1. cyclo[CCHCH₂CH(O)CHCH]* + O* → cyclo[CCHCHCH(O)CHCH]* + OH* on Ru(101̄5): rev-vdW-DF2 (remark: this method missed its lab check) activation barrier with respect to the separately adsorbed reactants 1.70 eV